optB88-vdW run on Al2CuIr (space group Cmme, orthorhombic), at 3 GPa finished: N(E) within ~0.2 eV of EF = 0.083 states/eV per atom
r²SCAN run on MoRu8 (space group I4/mmm), on the lattice of MoNi8 finished: N(E) within ~0.2 eV of EF = 0.712 states/eV per atom
WC run on LuMg3Te4 (space group Cmmm, orthorhombic) finished: N(E) within ~0.2 eV of EF = 0.354 states/eV per atom
rev-vdW-DF2 run on Hf4AuGeC2 (space group P-6m2), -3% biaxial strain in the (0001) plane finished: N(E) within ~0.2 eV of EF = 0.486 states/eV per atom